Computed values

## Tl₃SrBa₂S₃Cl₃ (#8)
sX-LDA results
energy of mixing from SrTlSCl and BaTlSCl in the R3m structure: -0.659 meV/atom

## Tl₃Sr₂BaS₃Cl₃ (#8)
LDA results
remark: doubtful: it includes the strain energy of another functional's geometry
energy of mixing from SrTlSCl and BaTlSCl in the R3m structure: -1.493 meV/atom